Computed values

[SCAN+rVV10] CdZn2Ir3Sr6 (#8): theoretical VBM–CBM gap = 0.00 eV
[PET-OMAD-S (machine-learned potential)] SnAl4Sb2Te (#121): volume = 29.5 Å³ per atom
[PBEsol] BeHgMgS3 (#44): static εr = 12.1
[LDA] In2AgAsS2 (#119): lowest zone-center optical phonon frequency (negative if imaginary) = 37.41 cm-1
[GLLB-SC] MgCaSe2 (#160): hole effective mass (harmonic mean over directions) = 0.523 m_0
[SevenNet-l3i5 (machine-learned potential)] Pt2FeMg (#123), +1% (001) biaxial strain, out-of-plane dimension fixed (remark: doubtful: it relaxed to a cell whose proportions differ from the given one's by over 8%): E(ε) − E(0) = 3.774 meV/atom, average in-plane stress (tensile positive) = 4.077 GPa
[HSE06] IrAuSe2 (#166), at the lattice parameters of AuIrS2: theoretical VBM–CBM gap = 1.67 eV
[HSE06] GaInZn2Ag4 (#65), uniaxially strained by +1.5% along [001], zero transverse strain (remark: without LO-TO splitting): ω_max(Γ) = 158 cm-1